Si$_2$CN$_4$ (Aea2, orthorhombic), -1% biaxial strain in the (001) plane
functional: SCAN0
calculated direct band gap: 6.954 eV